Calculations on a defect pair of Hf-site Sr and O-site N in o-hafnium oxide (space group Pca21) (charge 0, spin 1/2, on the O site with 3 Hf at a mean 2.10 Å, about C1 symmetry, nucleus: Hf with 6 O at 1.99 to 2.25 Å and 1 N at 2.16 Å, 2.16 Å from the atom with the most spin) with HSE06 (remark: the electron may be partly the host's own; the isotropic part lacks core polarization) yield a Hf-177 isotropic HFCC of -14.9 MHz and a ¹⁷⁷Hf anisotropic hyperfine parameter b (A∥ = a + 2b) of -0.47 MHz.